Calculations on the gas-phase reaction H2O + SiCl(OSiH3)3 → HCl + Si(OH)(OSiH3)3 (second reactant: a molecular model of a chloride; surface modeled: silica) with transition-state theory with Eckart tunneling on PBE0-D3(BJ)//ωB97X-D3(BJ) (remark: not checked against measurements) yield a log10 of the rate constant in cm³ molecule⁻¹ s⁻¹ (100 °C, high-pressure limit) of -25.4, a log10 of the rate constant in cm³ molecule⁻¹ s⁻¹ (200 °C, high-pressure limit) of -23.1, a log10 of the rate constant in cm³ molecule⁻¹ s⁻¹ (300 °C, high-pressure limit) of -21.6 and a log10 of the rate constant in cm³ molecule⁻¹ s⁻¹ (400 °C, high-pressure limit) of -20.5.

Calculations on HfF4 + SiH2Cl2 → Hf(SiHCl2)F3 + HF (silylation, gas phase) with transition-state theory with Eckart tunneling on CCSD(T)//ωB97X-D3(BJ) (remark: not checked against measurements; its basis overbinds saddles with such heavy atoms, so the barrier is probably too low) yield a log10 of the rate constant in cm³ molecule⁻¹ s⁻¹ (100 °C, high-pressure limit) of -42.6, a log10 of the rate constant in cm³ molecule⁻¹ s⁻¹ (200 °C, high-pressure limit) of -36.6, a log10 of the rate constant in cm³ molecule⁻¹ s⁻¹ (300 °C, high-pressure limit) of -32.6 and a log10 of the rate constant in cm³ molecule⁻¹ s⁻¹ (400 °C, high-pressure limit) of -29.8.

Calculations on the homogeneous gas reaction OsO4 + CH4 → OsO2(CH3O)(OH) (addition route) with transition-state theory with Eckart tunneling on PW6B95-D3(BJ)//ωB97X-D3(BJ) (remark: not checked against measurements; may be far slower at low pressure) yield a log10 of the rate constant in cm³ molecule⁻¹ s⁻¹ (100 °C, high-pressure limit) of -36.5, a log10 of the rate constant in cm³ molecule⁻¹ s⁻¹ (200 °C, high-pressure limit) of -31.4, a log10 of the rate constant in cm³ molecule⁻¹ s⁻¹ (300 °C, high-pressure limit) of -28.0 and a log10 of the rate constant in cm³ molecule⁻¹ s⁻¹ (400 °C, high-pressure limit) of -25.6.

With transition-state theory with Eckart tunneling on PBE0-D3(BJ)//ωB97X-D3(BJ), we obtain for NbF5 + SiCl3 → NbF4 + SiCl3F (abstraction, gas phase) (remark: not checked against measurements) a log10 of the rate constant in cm³ molecule⁻¹ s⁻¹ (100 °C, high-pressure limit) of -16.1, a log10 of the rate constant in cm³ molecule⁻¹ s⁻¹ (200 °C, high-pressure limit) of -15.9, a log10 of the rate constant in cm³ molecule⁻¹ s⁻¹ (300 °C, high-pressure limit) of -15.7 and a log10 of the rate constant in cm³ molecule⁻¹ s⁻¹ (400 °C, high-pressure limit) of -15.6.

Calculations on the gas-phase silylation TaF5 + Si2H6 → Ta(SiH3)F4 + SiH3F with transition-state theory with Eckart tunneling on CCSD(T)//ωB97X-D3(BJ) (remark: not checked against measurements; its basis overbinds saddles with such heavy atoms, so the barrier is probably too low) yield a log10 of the rate constant in cm³ molecule⁻¹ s⁻¹ (100 °C, high-pressure limit) of -30.3, a log10 of the rate constant in cm³ molecule⁻¹ s⁻¹ (200 °C, high-pressure limit) of -27.0, a log10 of the rate constant in cm³ molecule⁻¹ s⁻¹ (300 °C, high-pressure limit) of -24.8 and a log10 of the rate constant in cm³ molecule⁻¹ s⁻¹ (400 °C, high-pressure limit) of -23.2.

With transition-state theory with Eckart tunneling on PBE0-D3(BJ)//ωB97X-D3(BJ), we obtain for the gas-phase reaction SiCl(CH3)3 + SiH(NH2)3 → SiH(CH3)3 + SiCl(NH2)3 (second reactant: a molecular model of a hydride on nitride; surface modeled: silicon nitride) (remark: not checked against measurements) a log10 of the rate constant in cm³ molecule⁻¹ s⁻¹ (100 °C, high-pressure limit) of -34.5, a log10 of the rate constant in cm³ molecule⁻¹ s⁻¹ (200 °C, high-pressure limit) of -30.4, a log10 of the rate constant in cm³ molecule⁻¹ s⁻¹ (300 °C, high-pressure limit) of -27.8 and a log10 of the rate constant in cm³ molecule⁻¹ s⁻¹ (400 °C, high-pressure limit) of -25.9.

Calculations on the gas-phase ligand exchange between Al(N(CH3)2)3 and SiH4 yielding Al(N(CH3)2)2(SiH3) and HN(CH3)2 with transition-state theory with Eckart tunneling on r2SCAN-D4//ωB97X-D3(BJ) (remark: not checked against measurements) yield a log10 of the rate constant in cm³ molecule⁻¹ s⁻¹ (100 °C, high-pressure limit) of -24.0, a log10 of the rate constant in cm³ molecule⁻¹ s⁻¹ (200 °C, high-pressure limit) of -21.6, a log10 of the rate constant in cm³ molecule⁻¹ s⁻¹ (300 °C, high-pressure limit) of -20.0 and a log10 of the rate constant in cm³ molecule⁻¹ s⁻¹ (400 °C, high-pressure limit) of -18.8.

Calculations on the gas-phase protolysis ZrCl4 + CH3OH → Zr(CH3O)Cl3 + HCl with transition-state theory with Eckart tunneling on CCSD(T)//ωB97X-D3(BJ) (remark: the same calculation in ωB97M-V missed its lab check on rates; its basis overbinds saddles with such heavy atoms, so the barrier is probably too low) yield a log10 of the rate constant in cm³ molecule⁻¹ s⁻¹ (100 °C, high-pressure limit) of -13.9, a log10 of the rate constant in cm³ molecule⁻¹ s⁻¹ (200 °C, high-pressure limit) of -13.9, a log10 of the rate constant in cm³ molecule⁻¹ s⁻¹ (300 °C, high-pressure limit) of -13.8 and a log10 of the rate constant in cm³ molecule⁻¹ s⁻¹ (400 °C, high-pressure limit) of -13.7.